| formula | space group | theory | remark | effective mass of electrons [m₀] |
|---|---|---|---|---|
| AgInCl4 | I-4 | r²SCAN | - | 0.52 |
| monoclinic ordered Sn0.5Si2.5N4 | Pm, No. 6 | MVS | - | 0.51 |
| monoclinic LiLaCaS3 | C2/m, No. 12 | r²SCAN+rVV10 | - | 0.46 |
| ZrTiS4Br4 | C2 | rVV10 | doubtful | 2.23 |